Simulation summary

Sc₃SiTe₂(10-1) (C2/m) / r²SCAN+rVV10 / work function Φ: 3.7 eV
MnRhSi (Pnma) / r2SCAN / bulk modulus B: 155 GPa